Calculated properties

Within MACE-MPA-0 (machine-learned potential), ordered Ge<sub>0.25</sub>Sn<sub>0.75</sub>O<sub>2</sub> in R3m is found to have an enthalpy of formation of -1.43 eV/atom.

intermetallic AuCu<sub>2</sub>Sn in P-6m2 was studied in rSCAN (remark: doubtful: it includes the strain energy of another functional's geometry), where its enthalpy of formation equals 0.12 eV/atom.

Within r2SCAN, ScAl<sub>2</sub>B<sub>2</sub>N<sub>5</sub> in R3m is found to have an enthalpy of formation of -1.05 eV/atom.

Sn<sub>3</sub>S<sub>2</sub>Se<sub>4</sub> in C2/m (ordered C2/m structure with 33% unlike-atom pairs) was studied in LDA (remark: doubtful: it includes the strain energy of another functional's geometry), where its enthalpy of formation equals -0.39 eV/atom.

Within PET-OMat-S (machine-learned potential), ordered In<sub>0.75</sub>Ga<sub>0.25</sub>P in P-43m is found to have an enthalpy of formation of -0.27 eV/atom.

copper zinc oxide (CuZnO<sub>2</sub>) in P2<sub>1</sub>/m was studied in LDA (remark: doubtful: it includes the strain energy of another functional's geometry), where its enthalpy of formation equals -1.21 eV/atom.

HfSnSi<sub>2</sub>O<sub>8</sub> in I-4m2 was studied in LDA (remark: doubtful: it includes the strain energy of another functional's geometry), where its enthalpy of formation equals -3.06 eV/atom.

zirconium hafnium titanium oxide (Zr<sub>2</sub>HfTiO<sub>8</sub>) in Immm was studied in PBE (remark: doubtful: it includes the strain energy of another functional's geometry), where its enthalpy of formation equals -3.29 eV/atom.

ordered InP<sub>0.8</sub>As<sub>0.2</sub> in R3m was studied in r2SCAN (remark: doubtful: it includes the strain energy of another functional's geometry), where its enthalpy of formation equals -0.37 eV/atom.

Within PET-MAD-S 1.6 (machine-learned potential), MoNbCN in Pmm2 is found to have an enthalpy of formation of -0.68 eV/atom.

Na<sub>6</sub>NI<sub>3</sub> in Fm-3m was studied in PBEsol, where its enthalpy of formation equals -0.74 eV/atom.

intermetallic Ce<sub>3</sub>Sn in Pm-3m was studied in PET-OMat-S (machine-learned potential), where its enthalpy of formation equals -0.42 eV/atom.

Within MACE-MPA-0+D3(BJ) (machine-learned potential), hafnium tin oxide (HfSn<sub>2</sub>O<sub>6</sub>) in I4/mmm is found to have an enthalpy of formation of -2.40 eV/atom.

titanium chromium phosphide (TiCrP) in P-62m was studied in PBEsol, where its enthalpy of formation equals -1.05 eV/atom.

Within PBE+U, strontium vanadium chromium oxide (Sr<sub>4</sub>VCr<sub>6</sub>O<sub>16</sub>) in Imm2 is found to have an enthalpy of formation of -2.40 eV/atom.

Within PBE, MoNbTaSi6 in P222_1 (P2221 ordering, 0% unlike pairs) is found to have an enthalpy of formation of -0.50 eV/atom.